| Formula | Symmetry | Method | Computed E_gap [eV] |
|---|---|---|---|
| BeCd4S4Se | No. 160 | hybrid DFT (HSE06) | 1.88 |